First-principles data

Within DFT (LDA), Ni4Fe [No. 71] is found to have a N(E) within ~0.2 eV of E_F of 1.202 states/eV per atom, a near-E_F spin polarization of -65.67 % and a largest on-site spin moment of 2.452 Bohr magnetons.
A two-dimensional crystal of Bi2Y2Se3Te3 [No. 8] (1 layer thick) was studied in DFT (LDA) (remark: doubtful), where its CBM depth below vacuum equals 3.8 eV.
A sheet of TaPtS3Se [Pm] (1 layer) was studied in PBE+D3(BJ), where its N(E) within ~0.2 eV of E_F equals 0.648 states/eV per atom.
Within PET-OMAD-S+D3(BJ) (machine-learned potential), a tin atom occupying a gallium lattice site in GaBAs2 [No. 160] (1/7 substitution) is found to have a substitutional energy of 1.1 eV.
Within DFT-PBE, the CrSr3N3(0001) surface [No. 176] (film 5.3 angstroms in thickness) (remark: doubtful) is found to have an ionisation energy of 2.3 eV.
Within rigid-ion Morse (force field), TiGe2SiO8 [No. 59] is found to have a V/N of 9 Å^3/atom.
Within DFT-PBEsol, Pt3TiSi3Ge [No. 6] is found to have a N(E) within ~0.4 eV of E_F of 0.500 states/eV per atom.
Within DFT-PBEsol, the AlGa2N3(11-20) surface [No. 156] (film 9.5 angstroms in thickness) is found to have an avg. NN distance r_NN of 1.877 Å, a slab thickness between the outermost nuclei of 8.040 Å and a separation of the closest pair of atoms of 1.795 Å.
the SnNi3(100) surface [No. 59] (film 6.3 angstroms in thickness) was studied in DFT-PBEsol, where its avg. NN distance r_NN equals 2.529 Å, its slab thickness between the outermost nuclei equals 4.473 Å and its separation of the closest pair of atoms equals 2.497 Å.
Within DFT-PBEsol, the (001) surface of FeSb2 [Pnnm] (4.7 Å film) (remark: doubtful) is found to have an avg. NN distance r_NN of 2.323 Å, a slab thickness between the outermost nuclei of 2.994 Å and a separation of the closest pair of atoms of 1.940 Å.
Experiment gives bulk HfO2 (phase not stated) a smallest direct gap of 5.9 eV. the anatase hafnia(110) surface (film 4.2 angstroms in thickness) was studied in DFT-PBEsol, where its computed lowest direct bandgap equals 2.887 eV.
Within HSE06@PBE, the BiSbSeTe2(010) surface [No. 8] (film 4.2 angstroms in thickness) is found to have a CBM depth below vacuum of 3.4 eV.
A film, in (10-10) orientation, of SnKAs (thickness ≈ 7 Å) was studied in WC, where its CBM depth below vacuum equals 2.8 eV.
Sc2YLaO6 [No. 8] was studied in SevenNet-l3i5 (machine-learned potential), where its formation energy per atom equals -3.4 eV atom⁻¹.
Zn2CaAs2 [No. 164] was studied in PBE+D3, where its computed bandgap equals 0.4 eV.
Within MACE-MPA-0+D3(BJ) (machine-learned potential), a two-dimensional crystal of InAl5Te3Se3 is found to have a formation energy per atom of -0.4 eV atom⁻¹.